Simulation summary

Compound, Space group, System, Theory, Mean atomic volume [Å^3/atom]
Sn₂Ge₂Sb₅, P3̄m1, without spin polarization, r²SCAN+rVV10, 28.1
Mg3Co3In4, Im-3m, -, DFT-r2SCAN, 19.3
K₂BaTe₂, Cmc2₁, -, r²SCAN+rVV10, 39.3
BaZnW2Te6, P-1, -, DFT-r2SCAN, 32.1